DFT results

Task: estimate the harmonic transition-state theory on rev-vdW-DF2 result for the reaction CHCH(O)CHC* + O* → CCHCH(C)O* + OH* on the Ru(0001) surface (remark: this method missed its lab check on barriers).
Answer: log10 of the forward rate constant in s⁻¹ (200 °C, per site at unit coverages) -2.2, log10 of the forward rate constant in s⁻¹ (300 °C, per site at unit coverages) 0.6, log10 of the forward rate constant in s⁻¹ (400 °C, per site at unit coverages) 2.5 and log10 of the backward rate constant in s⁻¹ (300 °C, per site at unit coverages) 4.2